DFT results

Q: What does rigid-ion Morse (force field) give for O8 Sn1 Zr3 (space group #121) (remark: doubtful: the cell and its end members may not have kept one structure)?
A: The energy of mixing from ZrO2 and SnO2 in the P42/nmc structure is 20.48 meV/atom.